- KSbO3 (space group P-31m): r²SCAN density 4.18 g/cm³, ΔE vs. competing phases 129 meV per atom, cohesive energy Ec 4.04 eV/atom